First-principles data

AlN (R3m) / PET-OMAD-S (machine-learned potential) / shear modulus (Hill average): 115.6 GPa / Young's modulus (Hill average): 289.5 GPa / energy relative to the wurtzite structure: 13.16 meV/atom / Poisson's ratio (Hill average): 0.252 / Vickers hardness (empirical estimate): 17.46 GPa / longitudinal speed of sound in a polycrystal: 10.37 km/s [experiment: AlN (P63mc): shear modulus 137 GPa (ceramic, 298 K), Young's modulus 320 GPa (ceramic, 170 W/m/K grade substrate), Poisson's ratio 0.24 (ceramic, substrate material), longitudinal speed of sound 10.45 km/s (ceramic, sintered, 4-6 um grains, 1-2% voids); AlN (phase not stated): Knoop hardness 12 GPa (1 kg load)]
Ba4AlGaTe8 (Pm) / hybrid DFT (HSE06) / formation energy: -1.3 eV/atom